DFT results

Task: estimate the r2SCAN linear response result for Mn4CrS5 in C2221 (transition: Néel).
Answer: Curie-Weiss temperature from linear response -905 K

Q: What does r2SCAN meta-GGA give for Rb2MnF5 in P4/mmm?
A: The theoretical electronic band gap is 1.63 eV.